Simulation summary

## tetragonal O₆Pb₂RuSn in I4/m
r²SCAN+rVV10 results
net magnetic moment: 0.20 μB/atom

## KH$_{2}$PO$_{3}$S in Cm, neutral $\mathrm{v_{H}}$ defect, 32-atom cell
r²SCAN results
net spin moment of the cell: 1 μB
largest spin moment on one atom: 0.388 μB